First-principles data

In-Ga-Zn oxide (amorphous, 3:1:1 metal atomic ratio), H atom (neighbours Zn at 1.86 Å (which has 4 O), In at 1.97 Å (4 O); nearest O at 2.81 and 2.84 Å) at an O vacancy holding one H (charge +1; as H on metal; the missing O was bonded to 2 In and 2 Zn; nearest metals Zn at 1.8 Å, In at 2.2 Å, Zn at 2.6 Å, In at 3.1 Å and Ga at 3.1 Å) by HSE06 on r2SCAN geometries (remark: such values missed their lab check, which had only other elements; a learned potential made the glass) → C_Q (e²qQ/h) of ²H 0.049 MHz, quadrupolar asymmetry parameter ηQ 0.07